Simulation summary

PtCoSr$_2$N (P4/mmm) was studied in r2SCAN, where its L* equals 74, its color coordinate a* equals 2, its colour coordinate b* equals 2 and its C* (CIELAB color) equals 3. InYSr (Pnma) was studied in r2SCAN, where its bulk modulus divided by modulus of rigidity equals 1.79, its longitudinal elastic wave velocity (v$_l$) equals 3.64 km/s, its transverse elastic wave velocity v$_t$ equals 2.06 km/s, its mean sound speed equals 2.29 km/s, its θ$_{Debye}$ equals 210 K and its minimum lattice contribution to the thermal conductivity equals 0.41 W/m-K.